When N on O's site next to interstitial Cu in α-Al2O3 in R-3c (charge +2, spin 1, about C1 symmetry, nucleus: Al with 5 O at 1.83 to 1.99 Å and 1 N at 2.03 Å, 3.65 Å from the atom with the most spin) is calculated with PBEsol on HSE06 geometries (remark: the isotropic part lacks core polarization), the isotropic ²⁷Al hyperfine coupling a is 7.30 MHz and the axial ²⁷Al hyperfine coupling b (A∥ = a + 2b) is 1.50 MHz.